When an I-for-Te substitution (I_Te) (next to 3 Cu and 2 Ti) in a sheet of Cu2TiTe3 (I doping level: 8.33%) is calculated with r2SCAN-L (remark: doubtful), the work function is 4.16 eV.
We ran mBEEF on tetragonal Ti3Fe2Ga(110) (P4/mmm, tetragonal) (8.2 Å thick) and found that its work function is 4.46 eV.
When hexagonal Sc6IrSb2(10-10) (P-62m, hexagonal) (19.8 Å thick) is calculated with DFT-r2SCAN, the work function is 3.24 eV.
We ran DFT-HSE06 on tetragonal Sr3Ca4Zn(110) (P4/mmm, tetragonal) (13.7 Å thick) and found that its work function is 2.69 eV.
We ran DFT-HSE06 on orthorhombic CaScNi2Al4(010) (Amm2, orthorhombic) (8.0 Å thick) and found that its work function is 4.02 eV.
When monoclinic NbPt6Ni2(100) (C2/m, monoclinic) (5.5 Å thick) is calculated with DFT-HSE06, the work function is 5.13 eV.
When tetragonal Ti2Co(100) (I4/mcm, tetragonal) (5.8 Å thick) is calculated with r2SCAN+rVV10, the work function is 3.15 eV.
We ran DFT-r2SCAN on cubic InNiBi(110) (F-43m, cubic) (6.7 Å thick) and found that its work function is 4.40 eV.
When Sb substituting for Se (site 4 of 6) in a sheet of Hf4ZrS4Se6 (8.33% Sb) is calculated with vdW-DF-cx, the work function is 5.52 eV.
We ran DFT-PBEsol on a thin (10-11)-oriented layer of LaCu2P2 (about 12 Å thick, orientation given in the ordered crystal's axes, with gadolinium in place of the outermost lanthanum) and found that its work function is 4.41 eV.
When trigonal HfTa3C2As2(11-20) (P3m1, trigonal) (5.0 Å thick) is calculated with DFT-r2SCAN, the work function is 4.23 eV.
When tetragonal Mo4Cr3(100) (I4/mmm, tetragonal) (7.5 Å thick) is calculated with DFT-PBEsol, the work function is 4.17 eV.
When orthorhombic Ti2VSi2Ge(010) (Cmmm, orthorhombic) (12.8 Å thick) is calculated with DFT-HSE06, the work function is 3.79 eV.
When the (100) surface of Mg3La2Pd2 (C2/m) (4.8 Å film) is calculated with r2SCAN+SOC, the work function is 2.58 eV.
We ran DFT-PBEsol on tetragonal Pt2Cu(001) (I4/mmm, tetragonal) (22.3 Å thick) and found that its work function is 5.81 eV.
We ran DFT-HSE06 on tetragonal Y2Sc2Ge2N(100) (I4/mmm, tetragonal) (4.3 Å thick) and found that its work function is 2.68 eV.
We ran DFT-r2SCAN on tetragonal VSn(001) (I4/mmm, tetragonal) (14.8 Å thick) and found that its work function is 4.46 eV.
When trigonal CoAuCuSn3(10-10) (P-3m1, trigonal) (10.6 Å thick) is calculated with OFR2, the work function is 4.32 eV.
We ran DFT-r2SCAN on tetragonal Ni2HfGe2(100) (P4/nmm, tetragonal) (3.8 Å thick) and found that its work function is 4.50 eV.
We ran DFT-PBEsol on trigonal Co2NiCu3(11-20) (P3m1, trigonal) (7.4 Å thick) and found that its work function is 4.52 eV.
We ran DFT-HSE06 on the (100) surface of SrMgPdGe2 (I-4m2) (6.4 Å film) and found that its work function is 3.62 eV.
We ran BEEF-vdW on the (100) surface of V3Mo8 (C2/m) (4.7 Å film) and found that its work function is 4.37 eV.
When monoclinic AuAsO3(100) (C2/m, monoclinic) (7.3 Å thick) is calculated with DFT-PBEsol, the work function is 5.81 eV.
When rhombohedral Ru3PtAl4(11-20) (R-3m, rhombohedral) (4.2 Å thick) is calculated with DFT-r2SCAN, the work function is 4.79 eV.